DFT results

cubic GaAs (F-43m), substitutional Be on the Ga site at a perfect screw dislocation, Burgers vector 1/2⟨110⟩, line along ⟨110⟩, core structure: glide set, reconstructed with a double period, one defect per 16.0 Å of line / r²SCAN / distance between beryllium and its closest atom in the bulk, charge -1: 2.29 Å / Löwdin partial charge of Be in the bulk for the -1 charge state: 1.36 e